Computed values

HSE12s predicts that Ni3CuSn3 (Cm) has a density of states within about 0.2 eV of the Fermi energy of 0.328 states/eV per atom.
r2SCAN predicts that Ce2Co2SiGeH2 (P4mm) has a density of states within about 0.2 eV of the Fermi energy of 0.889 states/eV per atom.